DFT results

r2SCAN meta-GGA gives LiCa2Ge3 [Pnnm, #58] (remark: metallic, and in good metals electrons carry most of the heat) a Pugh's ratio B/G of 1.33, a compressional wave velocity of 5.05 km/s, a shear sound velocity of 3.09 km/s, a mean sound velocity v_m of 3.41 km/s, a Debye temp. of 361 K and an amorphous limit of the lattice thermal conductivity of 0.79 W/m-K.
r²SCAN+rVV10 gives Bi4SnSe7 [P-3m1] a Pugh's ratio B/G of 1.65, a compressional wave velocity of 2.99 km/s, a shear sound velocity of 1.73 km/s, a mean sound velocity v_m of 1.92 km/s, a Debye temp. of 187 K and an amorphous limit of the lattice thermal conductivity of 0.38 W/m-K.